Simulation summary

Q: What does r2SCAN give for lithium magnesium zinc arsenide (Li2MgZnAs2) [P-4m2, no. 115]?
A: The enthalpy of mixing ΔH_mix from the F-43m end members LiMgAs and LiZnAs is 16.06 meV/atom.